DFT results

Crystal	Space group	System	Functional	Remark	Result
Ca3Pd4Al4	I-42m	neutral Al vacancy, 33-atom cell	DFT-PBEsol	-	density of states N(E) averaged over approximately E_F ± 0.4 eV 0.474 states/eV per atom
VPt4SSe9	#156	As_{Se} (site 8 of 9), 1 in 27	rVV10	doubtful: the cells may differ in a second way, such as a distortion that only some of them made, so their differences needn't come from the stated change	density of states N(E) averaged over approximately E_F ± 0.4 eV 0.388 states/eV per atom; spin polarization near E_F 41.37 %; total spin magnetic moment of the cell 4.052 μ_B; max. atomic spin moment m_s 1.503 μ_B
HfZr2Ga2	#127	-	DFT-PBEsol	-	density of states N(E) averaged over approximately E_F ± 0.4 eV 1.015 states/eV per atom
TiV3C2AsP	Cm	-	DFT-PBEsol	doubtful: the average over energy may be far from the value at the Fermi level itself, and can even change the other way	density of states N(E) averaged over approximately E_F ± 0.4 eV 0.412 states/eV per atom
Sr2Pt4AlGe3	#115	-	r²SCAN+D3(BJ)+SOC	-	density of states N(E) averaged over approximately E_F ± 0.4 eV 0.500 states/eV per atom
LaRhAl5	#123	Hg_{Al} (3-fold site), 1 in 20	DFT-r2SCAN	-	density of states N(E) averaged over approximately E_F ± 0.4 eV 0.281 states/eV per atom
TaGe2	#153	-	SG4	doubtful: the average over energy may be far from the value at the Fermi level itself, and can even change the other way	density of states N(E) averaged over approximately E_F ± 0.4 eV 0.320 states/eV per atom
Zr4CuC2N	#166	neutral C_{N}, 32-atom cell	DFT-r2SCAN	-	density of states N(E) averaged over approximately E_F ± 0.4 eV 0.434 states/eV per atom
Hf2Ge	#140	Au_{Ge}, 1 in 8	WC+SOC	-	density of states N(E) averaged over approximately E_F ± 0.4 eV 0.630 states/eV per atom
Mo2V2S3Te5	#156	neutral Va_{S} (site 2 of 3), 36-atom cell	r²SCAN+rVV10	-	density of states N(E) averaged over approximately E_F ± 0.4 eV 0.190 states/eV per atom; spin polarization near E_F 4.29 %; total spin magnetic moment of the cell 7.877 μ_B; max. atomic spin moment m_s 1.713 μ_B
Sn4S3Se4Te	Pm	neutral S vacancy (site 1 of 3), 24-atom cell	rVV10	-	density of states N(E) averaged over approximately E_F ± 0.4 eV 0.271 states/eV per atom
YCuMnGe2	#119	-	HSE12s	-	density of states N(E) averaged over approximately E_F ± 0.4 eV 0.281 states/eV per atom; spin polarization near E_F -38.98 %; max. atomic spin moment m_s 4.206 μ_B
Ag2CuSnS4	#82	-	AM05	-	density of states N(E) averaged over approximately E_F ± 0.4 eV 0.566 states/eV per atom
Ba3Sr4	#139	-	DFT-PBEsol	-	density of states N(E) averaged over approximately E_F ± 0.4 eV 1.380 states/eV per atom
WS2O	#123	-	vdW-DF-C09	-	density of states N(E) averaged over approximately E_F ± 0.4 eV 0.319 states/eV per atom; G_VRH 63.35 GPa; modulus of elasticity (Hill average) 165.0 GPa; ν_H 0.302; speed of sound (longitudinal, polycrystalline) 6.507 km s⁻¹; v_t (polycrystal) 3.462 km s⁻¹
Ru5Ni	#155	-	HISS	-	density of states N(E) averaged over approximately E_F ± 0.4 eV 0.657 states/eV per atom
Ti3Pd5	#72	neutral Va_{Ti} (next to 10 Pd and 2 Ti), 32-atom cell	r²SCAN+D3(BJ)-ATM	-	density of states N(E) averaged over approximately E_F ± 0.4 eV 0.726 states/eV per atom
TiZr2TaSe8	#10	-	vdW-DF2	-	density of states N(E) averaged over approximately E_F ± 0.4 eV 0.466 states/eV per atom
Hf6ZrN7	#12	-	DFT-PBEsol	-	density of states N(E) averaged over approximately E_F ± 0.4 eV 0.306 states/eV per atom
VPt2Se4Te2	#12	S_{Te}, 1 in 6	vdW-DF2	-	density of states N(E) averaged over approximately E_F ± 0.4 eV 0.447 states/eV per atom; spin polarization near E_F 41.07 %; total spin magnetic moment of the cell 3.432 μ_B; max. atomic spin moment m_s 1.532 μ_B
Nb3Au	#223	Nb-site vanadium, 16.7% V	DFT-HSE06	-	density of states N(E) averaged over approximately E_F ± 0.4 eV 0.708 states/eV per atom; spin polarization near E_F 18.57 %; total spin magnetic moment of the cell 2.275 μ_B; max. atomic spin moment m_s 1.878 μ_B
Ba4Ga3Ge	#25	neutral Va_{Ge}, 32-atom cell	DFT-r2SCAN	-	density of states N(E) averaged over approximately E_F ± 0.4 eV 0.847 states/eV per atom
WP2	C2/m	Bi substituting for P (6-fold site), 1 in 24	optPBE-vdW	-	density of states N(E) averaged over approximately E_F ± 0.4 eV 0.354 states/eV per atom
Rh3Cu	#139	neutral Cu_{Rh} (site 1 of 2), 32-atom cell	DFT-HSE06	-	density of states N(E) averaged over approximately E_F ± 0.4 eV 0.758 states/eV per atom
Zr3Mo3N4	#155	Ta_{Zr}, 1 in 12	DFT-PBEsol	-	density of states N(E) averaged over approximately E_F ± 0.4 eV 0.522 states/eV per atom
WTiMo2S8	Imm2	-	vdW-DF2	-	density of states N(E) averaged over approximately E_F ± 0.4 eV 0.289 states/eV per atom
Sr2PdAg3Sb4	#115	Ni_{Ag} (5-fold site), 6.67% Ni	DFT-r2SCAN	-	density of states N(E) averaged over approximately E_F ± 0.4 eV 0.388 states/eV per atom
PtPd2Ni5	#25	neutral Pd_{Pt}, 32-atom cell	DFT-PBEsol	-	density of states N(E) averaged over approximately E_F ± 0.4 eV 1.487 states/eV per atom; spin polarization near E_F -54.92 %; total spin magnetic moment of the cell 17.98 μ_B; max. atomic spin moment m_s 0.786 μ_B
Ba5In2Sn	#69	-	DFT-HSE06	-	density of states N(E) averaged over approximately E_F ± 0.4 eV 0.848 states/eV per atom
Ag2InSnTe4	#121	Bi_{Ag}, 1 in 8	SOGGA	-	density of states N(E) averaged over approximately E_F ± 0.4 eV 0.273 states/eV per atom
Cu5Hg2Ga	Fmmm	-	r²SCAN+D3(BJ)+SOC	-	density of states N(E) averaged over approximately E_F ± 0.4 eV 0.234 states/eV per atom
ZrTaCo4	#216	neutral Ta_{Zr}, 24-atom cell	DFT-r2SCAN	-	density of states N(E) averaged over approximately E_F ± 0.4 eV 0.998 states/eV per atom; spin polarization near E_F -0.80 %; total spin magnetic moment of the cell 21.36 μ_B; max. atomic spin moment m_s 1.549 μ_B